Simulation summary

CrF₃ (Fd3̄m)
functional: r2SCAN+U
mean spins with what they induce (Cr): 3 μB

MgV2O4 (P-1)
functional: r2SCAN
mean spins with what they induce (V): 1.86 μB

MnO₃Ti (Cmcm)
functional: r2SCAN+U
mean spins with what they induce (Mn): 5 μB

CCuFKO₃ (Pmc2₁)
functional: r2SCAN+U
mean spins with what they induce (Cu): 1 μB